| compound | functional | remark | result |
|---|---|---|---|
| amorphous C64B36 at 2.359 g/cm³ | r2SCAN+rVV10 | a learned potential made the glass | Young's modulus 295 GPa; mean coordination 3.58; average bond length 1.564 angstrom; formation energy 0.437 eV/atom; P -0.78 GPa |
| amorphous C56B44 at 2.501 g/cm³ | r2SCAN+rVV10 | a learned potential made the glass | Young's modulus 342 GPa; mean coordination 3.79; average bond length 1.592 angstrom; formation energy 0.400 eV/atom; P 1.9 GPa |
| a-SiN:H (62 at.% Si, 11 at.% N and 27 at.% H, ρ = 2.385 g/cm³) | r2SCAN+rVV10 | a learned potential made the glass | Young's modulus 103 GPa; mean coordination 3.88; average bond length 2.174 angstrom; formation energy 0.0145 eV/atom; P 6.0 GPa |
| amorphous boron-carbon-nitrogen (18 at.% B, 65 at.% C and 17 at.% N, ρ = 2.652 g/cm³) | r2SCAN+rVV10 | a learned potential made the glass | Young's modulus 386 GPa; mean coordination 3.30; average bond length 1.484 angstrom; formation energy 0.204 eV/atom; P 5.2 GPa |
| a-C:H (92 at.% C and 8 at.% H, ρ = 2.359 g/cm³) | r2SCAN+rVV10 | a learned potential made the glass | Young's modulus 318 GPa; mean coordination 3.21; average bond length 1.459 angstrom; formation energy 0.546 eV/atom; P 0.96 GPa |
| a-SiN0.613 (ρ = 2.305 g/cm³) | r2SCAN+rVV10 | a learned potential made the glass | Young's modulus 141 GPa; mean coordination 3.56; average bond length 1.991 angstrom; formation energy -0.531 eV/atom; P -5.1 GPa |
| amorphous B42Si30N21H7 at 2.657 g/cm³ | r2SCAN+rVV10 | a learned potential made the glass | Young's modulus 225 GPa; mean coordination 4.38; average bond length 1.853 angstrom; formation energy -0.168 eV/atom; P 4.3 GPa |
| amorphous boron-carbon-nitrogen (55 at.% B, 35 at.% C and 10 at.% N, ρ = 3.082 g/cm³) | r2SCAN+rVV10 | a learned potential made the glass | Young's modulus 567 GPa; mean coordination 4.63; average bond length 1.627 angstrom; formation energy 0.220 eV/atom; P 28 GPa |
| a-SiC:H (5 at.% Si, 85 at.% C and 10 at.% H, ρ = 2.959 g/cm³) | r2SCAN+rVV10 | a learned potential made the glass | Young's modulus 538 GPa; mean coordination 3.68; average bond length 1.566 angstrom; formation energy 0.501 eV/atom; P 12 GPa |
| a-SiC0.389 (ρ = 2.424 g/cm³) | r2SCAN+rVV10 | a learned potential made the glass | Young's modulus 154 GPa; average bond length 2.129 angstrom; formation energy 0.257 eV/atom; P -4.9 GPa |
| a-SiC:H (46 at.% Si, 33 at.% C and 21 at.% H, ρ = 2.357 g/cm³) | r2SCAN+rVV10 | a learned potential made the glass | Young's modulus 159 GPa; average bond length 1.980 angstrom; formation energy 0.138 eV/atom; P -3.8 GPa |
| a-C:H (95 at.% C and 5 at.% H, ρ = 3.220 g/cm³) | r2SCAN+rVV10 | a learned potential made the glass | Young's modulus 809 GPa; mean coordination 3.84; average bond length 1.532 angstrom; formation energy 0.538 eV/atom; P 10 GPa |